First-principles data

At the PET-OMat-S (machine-learned potential) level, WV3O8 in No. 25 shows a B0 of 103 GPa.
At the PBE+D3(BJ) level, ordered Sn0.5Ge0.5S2 in No. 88 shows a B0 of 29 GPa.
According to MACE-MPA-0+D3(BJ) (machine-learned potential), ScSiGeNbO8 in No. 119 has a B0 of 206 GPa.
At the MACE-MPA-0 (machine-learned potential) level, Cu6In3AlGa2O12 in No. 162 shows a B0 of 129 GPa.